Computed values

compound  symmetry  functional  calculated electronic band gap [eV]
ThAu₂SrO₄  C2/m  HSE06  3.92